First-principles data

[r2SCAN+U] CuO (I4/m): quadrupole coupling size (O) = 1.46 MHz, highest NQR line (O) = 0.432 MHz
[r2SCAN meta-GGA] CuSe3Br (Pmna): quadrupole coupling size (Br) = 149 MHz, highest NQR line (Br) = 74.7 MHz
[r2SCAN meta-GGA] AuPdSr (Imma): quadrupole coupling size (Pd) = 176 MHz, highest NQR line (Pd) = 52.7 MHz
[r2SCAN meta-GGA] KBS4O12Cl4 (Cc): quadrupole coupling size (B) = 0.103 MHz, highest NQR line (B) = 0.053 MHz
[r2SCAN meta-GGA] ZnHfGe (P4/nmm): quadrupole coupling size (Zn) = 4.93 MHz, highest NQR line (Zn) = 1.48 MHz, field gradient Vzz (Ge) = 8.57 ×10²¹ V/m², field gradient's asymmetry (Ge) = 0.00, quadrupole coupling size (Ge) = 40.6 MHz, highest NQR line (Ge) = 6.77 MHz
[r2SCAN meta-GGA] Zn2Cu3Sr (Cmcm): quadrupole coupling size (Zn) = 7.55 MHz, highest NQR line (Zn) = 2.19 MHz
[r2SCAN+rVV10] Nb3SCl7 (P3m1): quadrupole coupling size (S) = 3.19 MHz, highest NQR line (S) = 1.60 MHz
[r2SCAN meta-GGA] Pt4PdTi (Cmmm): quadrupole coupling size (Pd) = 118 MHz, highest NQR line (Pd) = 34.8 MHz
[r2SCAN meta-GGA] CoLa2Ge3 (P6/mmm): quadrupole coupling size (Ge) = 43.2 MHz, highest NQR line (Ge) = 7.18 MHz
[r2SCAN meta-GGA] NaAc2InS5 (Cmc21): quadrupole coupling size (In) = 121 MHz, highest NQR line (In) = 20.1 MHz
[r2SCAN meta-GGA] ZnMgCa3 (Cmcm): quadrupole coupling size (Zn) = 1.49 MHz, highest NQR line (Zn) = 0.448 MHz
[r2SCAN meta-GGA] Zn3AuNi2ZrHf2 (Amm2): quadrupole coupling size (Zr) = 12.3 MHz, highest NQR line (Zr) = 3.65 MHz, field gradient Vzz (Ni) = 6.73 ×10²¹ V/m², field gradient's asymmetry (Ni) = 0.04, quadrupole coupling size (Ni) = 26.4 MHz, highest NQR line (Ni) = 13.2 MHz
[r2SCAN meta-GGA] BeZnS2 (Pna2_1): quadrupole coupling size (Be) = 0.034 MHz, highest NQR line (Be) = 0.017 MHz
[r2SCAN meta-GGA] VLiK2O4 (C2/m): quadrupole coupling size (V) = 0.599 MHz, highest NQR line (V) = 0.118 MHz
[r2SCAN meta-GGA] Zr2N (I41/amd): quadrupole coupling size (N) = 0.190 MHz, highest NQR line (N) = 0.143 MHz
[r2SCAN meta-GGA] CaTa2N4 (Cmcm): quadrupole coupling size (Ta) = 874 MHz, highest NQR line (Ta) = 186 MHz
[r2SCAN meta-GGA] YNpO6H2 (P-1): quadrupole coupling size (H) = 0.279 MHz, highest NQR line (H) = 0.213 MHz
[r2SCAN meta-GGA] Eu6BaH2Si3B6O26 (P6mm): quadrupole coupling size (H) = 0.276 MHz, highest NQR line (H) = 0.207 MHz, field gradient Vzz (Si) = 1.97 ×10²¹ V/m², field gradient's asymmetry (Si) = 0.92, field gradient Vzz (B) = 0.73 ×10²¹ V/m², field gradient's asymmetry (B) = 1
[r2SCAN+U] Cs2Ni(SO4)2·6H2O (P2_1/c): quadrupole coupling size (Ni) = 9.09 MHz, highest NQR line (Ni) = 4.85 MHz, field gradient Vzz (S) = -0.61 ×10²¹ V/m², field gradient's asymmetry (S) = 0.91, quadrupole coupling size (S) = 1.03 MHz, highest NQR line (S) = 0.581 MHz
[r2SCAN+rVV10] LaCoB (P4/nmm): quadrupole coupling size (Co) = 12.9 MHz, highest NQR line (Co) = 2.77 MHz, field gradient Vzz (B) = 0.56 ×10²¹ V/m², field gradient's asymmetry (B) = 0.00, quadrupole coupling size (B) = 0.551 MHz, highest NQR line (B) = 0.276 MHz
[r2SCAN meta-GGA] sodium metagermanate (Cmc2_1): quadrupole coupling size (Ge) = 56.7 MHz, highest NQR line (Ge) = 8.95 MHz
[r2SCAN meta-GGA] Pd7ScAs2 (I4/mmm): quadrupole coupling size (As) = 4.60 MHz, highest NQR line (As) = 2.30 MHz
[r2SCAN meta-GGA] MnPrGe (P4/nmm): quadrupole coupling size (Ge) = 9.22 MHz, highest NQR line (Ge) = 1.54 MHz
[r2SCAN meta-GGA] IrBa3KO6 (R-3c): quadrupole coupling size (Ba) = 106 MHz, highest NQR line (Ba) = 53.1 MHz, field gradient Vzz (O) = 9.70 ×10²¹ V/m², field gradient's asymmetry (O) = 0.49, quadrupole coupling size (O) = 6.00 MHz, highest NQR line (O) = 1.73 MHz